We ran PBEsol on the (010) surface plane of CuCdAlS3 (Cm, monoclinic) (3.8 Å slab) and found that its E_vac − E_VBM is 5.4 eV. When Ga3AlBAs5 (Cm, monoclinic) is calculated with mBEEF (remark: doubtful: it includes the strain energy of another functional's geometry), the E_form is -0.3 eV/atom. When the (001) surface plane of YPo (Fm-3m, cubic) (6.2 Å slab) is calculated with PBEsol, the workfunction is 3.4 eV. When a neutral zinc-on-magnesium antisite (Zn_Mg) (site 2 of 2) in Mg2HgZn3Te6 (P3m1, trigonal) (36-atom supercell, elemental reference states) is calculated with PBEsol+D3(BJ) (remark: doubtful: it includes the strain energy of another functional's geometry), the ΔE_f is 1.0 eV. We ran vdW-DF2 on the (100) surface plane of Au6Ag2Zn3 (C2/m, monoclinic) (9.2 Å slab) and found that its theoretical energy band gap is 0.0 eV. When Nb3W4Mo4 (C2/m, monoclinic) is calculated with PBEsol (remark: without LO-TO splitting), the highest phonon wavenumber at q = 0 (without LO–TO splitting) is 257 1/cm. We ran HSE06 on W substituting for Mo (site 1 of 2) in Hg2Mo2O7 (P-1) (1 in 8) and found that its theoretical widest gap in the density of states around E_F is 3.026 eV and its theoretical occupied-unoccupied gap is 3.026 eV. When CrFe2Ni5 (I4/mmm) is calculated with PBEsol (remark: doubtful), the polycrystalline transverse sound velocity is 3.538 km s⁻¹ and the Debye temperature Θ_D from the average sound velocity is 531.7 K. When Ta2MoGa (P4/mmm, tetragonal) is calculated with PET-MAD-S 1.6 (machine-learned potential), the atomic volume is 16 A^3/atom. When a neutral titanium monovacancy (V_Ti) in TiAl2 (P63/mmc, hexagonal) (simulation box of 36 atoms) is calculated with HSE06, the D(E) averaged from about 0.4 eV below to about 0.4 eV above E_F is 0.336 states/eV per atom. We ran HSE12s on the (110) surface plane of Fe4CoGa (P4/mmm, tetragonal) (8.1 Å slab) (remark: doubtful: the cells may be in different spin or electronic states, so their differences needn't come from the stated change) and found that its magnetic moment is 2.4 μ_B/atom. When Fe4Ir2GaGe (P-4m2, tetragonal) is calculated with PBEsol, the unit-cell parameter a is 4.136 angstrom and the cell parameter along the c axis is 5.846 angstrom. When PtSn2Nb2S10 (Cm, monoclinic) is calculated with LDA (remark: doubtful: the gap is so narrow that the bands may be crossed or inverted), the theoretical lowest direct band-gap energy E_dir is 0.214 eV. We ran SevenNet-l3i5 (machine-learned potential) on a substitutional fluorine impurity at the oxygen site (F_O) (next to 2 Ru) in Ba2TiRuO6 (P4/mmm, tetragonal) (1 out of 18) and found that its substitutional energy is -1.1 eV. We ran r²SCAN on a neutral antimony monovacancy (V_Sb) (next to 1 Al and 3 In) in In6AlAs4Sb3 (R3m, rhombohedral) (42-atom supercell, elemental reference states) (remark: doubtful) and found that its ΔE_f is 2.3 eV. We ran PBEsol on the (311) surface plane of Cu3Au-type TiIr3 (6.9 Å slab) and found that its workfunction is 4.6 eV.